According to r2SCAN, AgPu2O8 (space group C2/m, monoclinic) has an electron density of states mass of 1.4 m_e, an effective density of conduction states at 300 K of 3.9e+19 per cm³, a distance to the next conduction band of its spin of 0.92 eV, a hole mass of 3.6 m_e, a hole density of states mass of 6.1 m_e and an effective density of valence states at 300 K of 3.8e+20 per cm³.

According to r2SCAN, CaPt2GaSi (space group P4/nmm, tetragonal) has a shear modulus of 18.5 GPa, a Young's modulus of 52.8 GPa, a Poisson ratio of 0.43, a density of 9.75 g/cm³, a hydrostatic bulk modulus of 123 GPa and a universal anisotropy index of 17.

At the r2SCAN shifted to the HSE06 gap level, MgBeH4 (space group I41/amd, tetragonal) shows a refractive index at 589 nm (across c) of 1.88 and a refractive index at 589 nm (along c) of 1.95.

According to r2SCAN, Ba2Pd4SnAs3 (space group P-4m2, tetragonal) has a states at the Fermi level per eV per atom of its element (Ba 5d) of 0.43, a states at the Fermi level per eV per atom of its element (Pd 4d) of 0.41, a states at the Fermi level per eV per atom of its element (Sn 5s) of 0.11, a states at the Fermi level per eV per atom of its element (Sn 5p) of 0.44, a states at the Fermi level per eV per atom of its element (As 4s) of 0.043 and a states at the Fermi level per eV per atom of its element (As 4p) of 0.64.

According to r2SCAN, La2Cu3AuGa4 (space group P-4m2, tetragonal) has a volume of 18.9 Å³ per atom.

According to r2SCAN+rVV10, C28H18N4O2 (space group P-1, triclinic) has a hole mass (at 22° from [1−1−1]) of 2.8 m_e, a hole mass (at 13° from [111]) of 6.8 m_e and a hole mass (at 9° from [01−1]) of 34 m_e.

At the r2SCAN level, Pd7SnP2 (space group I4/mmm, tetragonal) shows a states at Fermi level with spin-orbit coupling of 0.46 per eV per atom.

According to r2SCAN, V4Cr3Ga (space group P4/mmm) has a formation energy of -0.05 eV per atom.

At the r2SCAN level, RbNaOs2O8 (space group C2/m, monoclinic) shows a sizes of spin moments (with spin-orbit coupling, Os) of 0.30 μB.

According to r2SCAN + spin-orbit coupling, Sr5As3F (space group I4/mcm) has a valence spin splitting of 0.00 meV, a valence spin splitting coefficient α of 0.00 eV Å, a conduction spin splitting of 0.00 meV and a conduction spin splitting coefficient α of 0.00 eV Å.

According to r2SCAN, Ti4CBi2N (space group P-3m1) has an electrons per atom (filled shells, Ti 3d) of 2.8, a band centre from the Fermi level (filled shells, Ti 3d) of -2.40 eV, an electrons per atom (filled shells, C 2p) of 3.4, a band centre from the Fermi level (filled shells, C 2p) of -3.64 eV, an electrons per atom (filled shells, Bi 6s) of 1.7 and a band centre from the Fermi level (filled shells, Bi 6s) of -11.77 eV.

At the r2SCAN+U level, Na2Cu(OH)4 (space group Pna21, orthorhombic) shows an electrons per atom (filled shells, Cu 3d) of 9.2, a band centre from the valence band top (filled shells, Cu 3d) of -3.29 eV, an electrons per atom (filled shells, O 2p) of 5.1, a band centre from the valence band top (filled shells, O 2p) of -3.14 eV, an electrons per atom (filled shells, H 1s) of 0.3 and a band centre from the valence band top (filled shells, H 1s) of -5.93 eV.

At the r2SCAN level, Rb2PtNpO6 (space group I4/mmm, tetragonal) shows a mean Bader charge (Rb) of 0.88 e, a mean Bader charge (Pt) of 1.31 e, a mean Bader charge (Np) of 2.87 e and a mean Bader charge (O) of -0.99 e.

According to r2SCAN+rVV10, C6H16FeN2O6P2 (space group P-1, triclinic) has a nearest neighbours (H–O) of 0.98 Å, a nearest neighbours (H–C) of 1.09 Å, a nearest neighbours (N–O) of 1.18 Å, a nearest neighbours (N–Fe) of 1.63 Å and a nearest neighbours (C–P) of 1.84 Å.

According to r2SCAN, ZrRh4Zn3 (space group P4/mmm, tetragonal) has a mean Bader charge (Zr) of 1.72 e, a mean Bader charge (Rh) of -0.71 e and a mean Bader charge (Zn) of 0.37 e.

At the r2SCAN+U level, Ba2La2CoTe2O12 (space group R-3) shows a mean electron effective mass of 0.92 electron masses.